Simulation summary

Task: estimate the PET-OMAD-S (machine-learned potential) result for a (100)-oriented surface of Nb8In in I4/mmm, #139 (19.7 Å thick film).
Answer: surface energy γ 2.49 J/m²